{"compound": "Σ25 (430)[001] symmetric tilt grain boundary in diamond-cubic Si", "method": "DFT (r2SCAN)", "remark": "may depend on the cell's size", "shortest Si–Si interatomic distance [Å]": 2.29}